intermetallic Co5Pt6Cu, (010)-oriented film, ~11 Å thick ({110} of the parent tetragonal lattice), outermost Co replaced by Fe | HISS | computed electronic band gap 0.00 eV